Computed values

Q: What does r2SCAN meta-GGA give for ThRhC₂ (space group Amm2, No. 38)?
A: The formation enthalpy is -0.38 eV atom⁻¹.

Task: estimate the r2SCAN meta-GGA result for Mg₂PtSi (space group P6₃/mmc, No. 194).
Answer: r2SCAN square-wire resistivity ρ (w = 8 nm, T = 300 K) 21.8 micro-ohm cm